Compound  Space group  Case  Theory  Remark  net p-electron spin within the atom's projector augmented-wave sphere [electrons]
α-quartz SiO2  P3221  Ir on Si's site, charge 0, spin 3/2, about C1 symmetry, nucleus: O with 2 Si at 1.61 Å, 3.57 Å from the atom with the most spin  HSE06  -  0.004
monoclinic hafnium oxide  -  Cu-on-Hf substitution, charge 0, spin 1/2, about C1 symmetry, nucleus: O with 3 Hf at 2.07 to 2.15 Å, 2.66 Å from the atom with the most spin  HSE06  a lower, rearranged state exists  0.024
alpha-alumina  R-3c  O-site vacancy, charge -1, spin 1/2, about C1 symmetry, nucleus: O with 4 Al at 1.82 to 1.97 Å, 1.89 Å from the atom with the most spin  HSE06  this charge is never the stable one  0.022
IGZO (InGaZnO₄)  P2/m  oxygen–zinc divacancy, Ga and Zn ordered in rows, charge +1, spin 1/2, on the O site with 2 Ga and 2 Zn at a mean 1.99 Å, about C1 symmetry, nucleus: O with 1 Zn at 2.03 Å and 3 In at 2.13 to 2.17 Å, 2.73 Å from the atom with the most spin  HSE06  -  0.060
β-silicon nitride  -  Cr-on-Si substitution, charge 0, spin 1, about Cs symmetry, nucleus: N with 2 Si at 1.73 Å and 1 Cr at 1.83 Å, 1.83 Å from the atom with the most spin  HSE06  -  -0.008
m-zirconia  -  As-on-O substitution, charge +2, spin 1/2, on the O site with 3 Zr at a mean 2.09 Å, about C1 symmetry, nucleus: O with 1 As at 1.90 Å and 3 Zr at 2.21 to 2.24 Å, 1.9 Å from the atom with the most spin  HSE06  this charge is never the stable one  0.040
Si2N2O  Cmc21  B on Si's site, charge 0, spin 1/2, about C1 symmetry, nucleus: N with 1 B at 1.70 Å and 2 Si at 1.79 to 1.81 Å, with the most spin  HSE06  -  0.516
beta-gallium oxide  C2/m  Cr-on-Ga substitution, charge 0, spin 3/2, on the Ga site with 6 O at a mean 2.00 Å, about Cs symmetry, nucleus: O with 2 Ga at 1.83 Å and 1 Cr at 1.96 Å, 1.96 Å from the atom with the most spin  HSE06  -  0.006